DFT results

Crystal	Symmetry	System	Functional	Result
CoPtGeSi	P4mm	-	PET-OMat-S (machine-learned potential)	VRH shear modulus G 57.76 GPa; isotropic Young's modulus in the Voigt–Reuss–Hill (VRH) scheme 155.9 GPa; elastic stiffness c11 201.2 GPa; elastic stiffness c12 168.0 GPa; elastic stiffness c13 131.8 GPa; elastic stiffness c33 294.8 GPa
VGeO₄	P4̄2₁m	m/n superlattice, m = 2, n = 2	r²SCAN	electron effective mass m* 2.11 mₑ